Simulation summary

With DFT-r2SCAN, we obtain for LaHfNbO6 [P-31c, #163] (+0.5% biaxial strain in the (0001) plane) (remark: without LO-TO splitting) a top zone-centre optical mode of 716 cm^-1.
Calculations on Nb6WZn [I4/mmm, #139] with DFT-HSE06 (remark: without LO-TO splitting) yield a top zone-centre optical mode of 232 cm^-1.